[r²SCAN] Mg3Rh2PdSn3 [P-62m]: plasma frequency = 3.91 eV, rms Fermi velocity ⟨v_F²⟩^(1/2) = 7.17 ×10⁵ m/s, resistivity–mean free path product (ρλ) = 25.4 ×10⁻¹⁶ Ω m², lowest free-carrier plasma energy = 3.31 eV, maximum Drude plasma frequency = 4.18 eV, figure of merit ρλ along the optimal transport axis = 23.7 ×10⁻¹⁶ Ω m²
[r²SCAN] CrIrAl2 [Fm-3m]: plasma frequency = 3.88 eV, rms Fermi velocity ⟨v_F²⟩^(1/2) = 4.95 ×10⁵ m/s, resistivity–mean free path product (ρλ) = 21.3 ×10⁻¹⁶ Ω m², spin polarisation of the current = 19 %
[r²SCAN+rVV10] Y4In3Te8 [C2/m]: plasma frequency = 1.77 eV, rms Fermi velocity ⟨v_F²⟩^(1/2) = 2.82 ×10⁵ m/s, resistivity–mean free path product (ρλ) = 48.7 ×10⁻¹⁶ Ω m², lowest free-carrier plasma energy = 1.01 eV, maximum Drude plasma frequency = 2.07 eV, figure of merit ρλ along the optimal transport axis = 36.8 ×10⁻¹⁶ Ω m²
[r²SCAN] Pt2FeAl [Pmmn]: plasma frequency = 4.25 eV, rms Fermi velocity ⟨v_F²⟩^(1/2) = 5.00 ×10⁵ m/s, resistivity–mean free path product (ρλ) = 15.6 ×10⁻¹⁶ Ω m², lowest free-carrier plasma energy = 2.68 eV, maximum Drude plasma frequency = 4.96 eV, figure of merit ρλ along the optimal transport axis = 11.9 ×10⁻¹⁶ Ω m²
[r²SCAN] SrAl [Cmcm]: plasma frequency = 2.99 eV, rms Fermi velocity ⟨v_F²⟩^(1/2) = 3.97 ×10⁵ m/s, resistivity–mean free path product (ρλ) = 23.4 ×10⁻¹⁶ Ω m², lowest free-carrier plasma energy = 2.34 eV, maximum Drude plasma frequency = 3.60 eV, figure of merit ρλ along the optimal transport axis = 16.2 ×10⁻¹⁶ Ω m²
[r²SCAN+rVV10] Ba2AuGa [R3m]: plasma frequency = 2.71 eV, rms Fermi velocity ⟨v_F²⟩^(1/2) = 4.18 ×10⁵ m/s, resistivity–mean free path product (ρλ) = 31.0 ×10⁻¹⁶ Ω m², lowest free-carrier plasma energy = 1.88 eV, maximum Drude plasma frequency = 3.04 eV, figure of merit ρλ along the optimal transport axis = 25.1 ×10⁻¹⁶ Ω m²
[r²SCAN] Zr3TiPd2 [Cmmm]: plasma frequency = 3.01 eV, rms Fermi velocity ⟨v_F²⟩^(1/2) = 2.96 ×10⁵ m/s, resistivity–mean free path product (ρλ) = 17.4 ×10⁻¹⁶ Ω m², lowest free-carrier plasma energy = 2.84 eV, maximum Drude plasma frequency = 3.19 eV, figure of merit ρλ along the optimal transport axis = 15.8 ×10⁻¹⁶ Ω m²
[r²SCAN] Ba3Cu2 [P-3m1]: plasma frequency = 3.17 eV, rms Fermi velocity ⟨v_F²⟩^(1/2) = 4.57 ×10⁵ m/s, resistivity–mean free path product (ρλ) = 22.7 ×10⁻¹⁶ Ω m², lowest free-carrier plasma energy = 3.17 eV, maximum Drude plasma frequency = 3.18 eV, figure of merit ρλ along the optimal transport axis = 22.0 ×10⁻¹⁶ Ω m²